Formula  System  Theory  Remark  Thermochemical onset at 0 K [eV]
the gas-phase dissociative ionization e⁻ + HfF2Cl2 → HfFCl2⁺ + F + 2 e⁻  -  r²SCAN-D4//ωB97X-D3(BJ)  not checked against measurements  14.75
reaction SO₂Cl(g) + e⁻ → SOCl⁺(g) + O⁻(g) + e⁻  -  ωB97M-V//ωB97X-D3(BJ)  not checked against measurements  11.59
gas-phase ion-pair formation e⁻ + MoCp2Br2 → MoCp2Br⁺ + Br⁻ + e⁻  -  PBE0-D3(BJ)//ωB97X-D3(BJ)  not checked against measurements; a ground state's spin is unsure  5.38
gas-phase dissociative ionization e⁻ + Al2Me6 → AlMe3⁺ + AlMe3 + 2 e⁻  -  CCSD(T)//ωB97X-D3(BJ)  not checked against measurements  9.81
gas-phase dissociative electron attachment e⁻ + MoO2(OEt) → MoO(OEt)⁻ + O  -  CCSD(T)//ωB97X-D3(BJ)  not checked against measurements; some of this molecule's thresholds have a large triples correction  5.42
gas-phase dissociative electron attachment e⁻ + Sn(iPr)(NMe2) → Sn(iPr) + NMe2⁻  -  B2GP-PLYP-D3(BJ)//ωB97X-D3(BJ)  not checked against measurements  2.33
gas-phase negative ion formation via e⁻ + CF₃COOH → CF₃CO₂⁻ + H  parent molecule: trifluoroacetic acid  CCSD(T)//ωB97X-D3(BJ)  not checked against measurements  0.39
appearance of F⁺ from gaseous NiFCl under electron impact (co-products: NiCl + 2 e⁻)  -  B2GP-PLYP-D3(BJ)//ωB97X-D3(BJ)  not checked against measurements; spin-contaminated; an electronic state is unsure  22.60
gas-phase electron-impact dissociative ionization SeH + e⁻ → Se⁺ + H + 2e⁻  -  B2GP-PLYP-D3(BJ)//ωB97X-D3(BJ)  not checked against measurements  12.74
gas-phase dissociative electron attachment e⁻ + MoCpH → MoH + Cp⁻  -  CCSD(T)//ωB97X-D3(BJ)  not checked against measurements; some of this molecule's thresholds have a large triples correction; a ground state's spin is unsure  1.43
reaction AlCl₂(NC₄H₈)(g) + e⁻ → AlCl(NC₄H₈)⁺(g) + Cl⁻(g) + e⁻  ligand: pyrrolidino  B2GP-PLYP-D3(BJ)//ωB97X-D3(BJ)  not checked against measurements  8.44
the gas-phase dissociative ionization e⁻ + CH2=NH → HCNH⁺ + H + 2 e⁻  parent molecule: methanimine  CCSD(T)//ωB97X-D3(BJ)  -  11.08
the gas-phase dissociative ionization e⁻ + MoO2Br2 → MoO2Br⁺ + Br + 2 e⁻  -  B2GP-PLYP-D3(BJ)//ωB97X-D3(BJ)  not checked against measurements  12.73
reaction CoH₂F(g) + e⁻ → CoHF⁺(g) + H⁻(g) + e⁻  -  B2GP-PLYP-D3(BJ)//ωB97X-D3(BJ)  not checked against measurements; a ground state's spin is unsure; a species has a lower, rearranged form  10.91
dissociative electron capture by MoCl(NH₂) in the gas phase giving MoCl + NH₂⁻  -  B2GP-PLYP-D3(BJ)//ωB97X-D3(BJ)  not checked against measurements  2.78
gas-phase ion-pair formation e⁻ + InH2(OiPr) → InH(OiPr)⁺ + H⁻ + e⁻  -  B2GP-PLYP-D3(BJ)//ωB97X-D3(BJ)  not checked against measurements  9.02
reaction As(NH₂)₃(g) + e⁻ → As(NH₂)₂⁺(g) + NH₂(g) + 2e⁻  -  r²SCAN-D4//ωB97X-D3(BJ)  not checked against measurements  9.18
the gas-phase dissociative electron attachment e⁻ + GaOI → GaO⁻ + I  -  r²SCAN-D4//ωB97X-D3(BJ)  not checked against measurements  0.13
reaction Zn(SiCl₃)Cl(g) + e⁻ → ZnCl(g) + SiCl₃⁺(g) + 2e⁻  -  PBE0-D3(BJ)//ωB97X-D3(BJ)  not checked against measurements  10.90
the gas-phase dissociative electron attachment e⁻ + MoOF4 → MoOF3 + F⁻  -  ωB97M-V//ωB97X-D3(BJ)  not checked against measurements  0.92
gas-phase dissociative ionization e⁻ + SiMe3(OCH2CF3) → SiMe2(OCH2CF3) + CH3⁺ + 2 e⁻  -  PBE0-D3(BJ)//ωB97X-D3(BJ)  not checked against measurements  13.83
gas-phase ion-pair formation e⁻ + AlCl2(SMe) → AlCl2⁺ + SMe⁻ + e⁻  -  PBE0-D3(BJ)//ωB97X-D3(BJ)  not checked against measurements  9.89
gas-phase dissociative ionization e⁻ + Ir(acac)(chd) → Ir(acac) + chd⁺ + 2 e⁻  acac: acetylacetonato, chd: 1,3-cyclohexadiene  PBE0-D3(BJ)//ωB97X-D3(BJ)  not checked against measurements  12.16
the gas-phase dissociative electron attachment e⁻ + TiOCl → TiO⁻ + Cl  -  ωB97M-V//ωB97X-D3(BJ)  not checked against measurements  3.48
reaction AlBr₃(C₂H₄)(g) + e⁻ → AlBr₃⁺(g) + C₂H₄(g) + 2e⁻  -  ωB97M-V//ωB97X-D3(BJ)  not checked against measurements  10.97
gas-phase negative ion formation via e⁻ + SiHBrI → SiHBr⁻ + I  -  PBE0-D3(BJ)//ωB97X-D3(BJ)  not checked against measurements  0.72
the gas-phase dissociative ionization e⁻ + C2H5Br → CH3CHBr + H⁺ + 2 e⁻  parent molecule: bromoethane  ωB97M-V//ωB97X-D3(BJ)  -  17.61
reaction SiH(SiH₃)₂(g) + e⁻ → SiH₃SiH⁺(g) + SiH₃(g) + 2e⁻  -  r²SCAN-D4//ωB97X-D3(BJ)  not checked against measurements  10.86
gas-phase negative ion formation via e⁻ + MoF₂Cl₃ → MoFCl₃⁻ + F  -  PBE0-D3(BJ)//ωB97X-D3(BJ)  not checked against measurements  0.88
gas-phase dissociative ionization e⁻ + MgCpBr → MgBr⁺ + Cp + 2 e⁻  -  B2GP-PLYP-D3(BJ)//ωB97X-D3(BJ)  not checked against measurements  11.22
gas-phase dissociative ionization e⁻ + BEtCl2 → BEtCl⁺ + Cl + 2 e⁻  -  CCSD(T)//ωB97X-D3(BJ)  not checked against measurements  11.79
the gas-phase dissociative electron attachment e⁻ + BH(NEt2) → BH + NEt2⁻  -  CCSD(T)//ωB97X-D3(BJ)  not checked against measurements  3.77